Calculated properties

Experimentally, Si3N4 (amorphous) has a band gap of 5.0 eV (298 K). When beta-Si<sub>3</sub>N<sub>4</sub> (initial structure: P63) is calculated with HSE06@PBE, the calculated band gap E<sub>g</sub> is 5.72 eV.
When Ta2WSi6 [C222] is calculated with PET-OMat-S (machine-learned potential), the G<sub>Hill</sub> is 135.5 GPa and the Hill-averaged Young's modulus is 329.9 GPa.
When PbTiSr<sub>2</sub>O<sub>6</sub> [Amm2, orthorhombic] is calculated with r²SCAN, the E<sub>f</sub> is -2.64 eV per atom.
When Sb4NI [P3m1] (on the lattice of As4NI) is calculated with rev-vdW-DF2, the mean nearest-neighbor separation is 2.698 Å and the avg. NN distance at the Sb site (3 neighbors) is 2.708 Å.
We ran PBEsol on VTi<sub>3</sub>O<sub>8</sub> [C2/m, monoclinic] (+1.5% uniaxial deformation along [010]) and found that its magnetic moment is 0.08 μ_B/atom.
When TiSiO<sub>4</sub> [Cmmm, orthorhombic] (+1% (001) biaxial strain) is calculated with r²SCAN, the cell volume per atom is 9.2 Å3/atom.
When Li3Ti2VO6 [C2/m] is calculated with PBE+U, the lattice parameter along the a axis is 13.10 Å, the unit-cell parameter b is 2.923 Å, the c lattice constant is 6.059 Å and the β angle of the conventional unit cell is 104.2 deg.
We ran r²SCAN on NiV2 [Fm-3m] and found that its average DOS within approximately ±0.2 eV of the Fermi level is 1.704 states/eV per atom and its average electron speed at the Fermi level is 2.498 10⁵ m/s.
We ran LDA on ReNbS<sub>4</sub> [P-6m2, hexagonal] and found that its average DOS within approximately ±0.2 eV of the Fermi level is 0.727 states/eV per atom.
We ran PBEsol on AlGa<sub>3</sub>Zn<sub>2</sub>O<sub>8</sub> [R-3m, rhombohedral] (+1.5% (0001) biaxial strain) and found that its lattice parameter along the a axis is 5.966 Å, its c lattice constant is 14.14 Å, its ρ<sub>calc</sub> is 5.656 g cm⁻³, its mean nearest-neighbor separation is 1.961 Å, its shortest O–neighbor distance in the first coordination shell is 1.942 Å and its longest O–X distance (X = first-shell neighbor) is 2.008 Å.
When GeSi<sub>5</sub>N<sub>8</sub> [Pm, monoclinic] is calculated with GFN1-xTB (tight binding), the electron effective mass is 0.88 m_0.
When NbSiCSn [R3m, rhombohedral] is calculated with r²SCAN+rVV10, the calculated band gap E<sub>g</sub> is 0.00 eV.
We ran GFN1-xTB (tight binding) on Ge<sub>9</sub>Si [R3m, rhombohedral] and found that its cell volume per atom is 24.1 Å3/atom.
When Al<sub>3</sub>Ga<sub>2</sub>N<sub>4</sub>As [Imm2, orthorhombic] is calculated with LDA, the average DOS within approximately ±0.2 eV of the Fermi level is 0.119 states/eV per atom.
We ran PBEsol+D3(BJ) on HgCd<sub>2</sub>SeTe<sub>2</sub> [P3m1, trigonal] (+1.5% (0001) biaxial strain) (remark: doubtful: the gap is so narrow that the bands may be crossed or inverted) and found that its calculated band gap E<sub>g</sub> is 0.08 eV.
When SnSSe [I212121] is calculated with HSE06, the calculated direct band gap is 2.174 eV.